{"compound": "Ta6TeS3", "space_group": "Amm2", "method": "rVV10", "remark": "doubtful", "enthalpy of mixing ΔH_mix from the I4/mmm end members Ta3Te2 and Ta3S2 [meV per atom]": -5.273}